{"compound": "the aqueous cleavage of the Ge-H bond of Ge(SiH3)F2-H (a cluster model of SiGe) by OH⁻", "system": "3 further explicit waters, etchant at 1 mol/L, associative path", "method": "r2SCAN-D4/SMD//B3LYP-D4", "remark": "this method missed its lab check", "Gibbs free energy of the first intermediate (adduct) relative to the separated reactants at 25 °C [kJ mol⁻¹]": -50.8, "G_rel of intermediate 2 after bond scission and attachment of a new group to the center (25 °C, reference: separated reactants) [kJ mol⁻¹]": 65.7, "free energy of the third activated complex (H transfer) relative to the sum of the individual reactant free energies at 25 °C [kJ mol⁻¹]": 60.9, "relative Gibbs energy of the post-reaction complex (25 °C, separated reactants as zero) [kJ mol⁻¹]": -79.1}